r2SCAN+rVV10 predicts that the reaction SiCl4(g) + H* → SiCl3* + HCl(g) (exchange with a surface group; the two bonds swap partners) at a surface Si atom at a step's edge on Si(001)-(2×1)-H surface with SB steps (unrebonded) (periodic surface cell, 4.73 nm²) has a Si-Si distance at the transition state (a bond that the reaction forms) of 2.70 Å, a Cl-H distance at the transition state (a bond that the reaction forms) of 1.75 Å, a Si-Cl distance at the transition state (a bond that the reaction breaks) of 2.69 Å, a Si-H distance at the transition state (a bond that the reaction breaks) of 1.81 Å and a lower bound on the transition state's imaginary frequency of 734 cm-1.